Calculated properties

| Crystal | Symmetry | Functional | Result |
|---|---|---|---|
| LaHfTiIr2 | I-4m2, No. 119 | r2SCAN meta-GGA | V_zz at the Hf nucleus 22.2 ×10²¹ V/m² |
| Hf3Ir2AuAl3 | P-62m, No. 189 | r2SCAN meta-GGA | V_zz at the Hf nucleus 19.3 ×10²¹ V/m²; quadrupole asymmetry parameter for hafnium 0.14; absolute value of the nuclear quadrupole coupling constant of hafnium 1573 MHz; max. NQR freq. (Hf) 336 MHz; V_zz at the Ir nucleus 44.3 ×10²¹ V/m²; quadrupole asymmetry parameter for iridium 0.00 |